DFT results

| crystal | symmetry | system | theory | result |
|---|---|---|---|---|
| MnCoNi6 | P4/mmm | -0.8% biaxial strain in the (001) plane | MEAM (force field) | energy relative to the unstrained structure 1.076 meV per atom; mean biaxial stress (tension positive) -1.931 GPa |
| MnFe2PdNi8 | Pmmm, No. 47 | - | WC | density of states within about 0.4 eV of the Fermi energy 0.779 states/eV per atom; electron spin polarization in an energy window around EF -37.58 %; maximum atom-resolved spin moment 3.338 μB |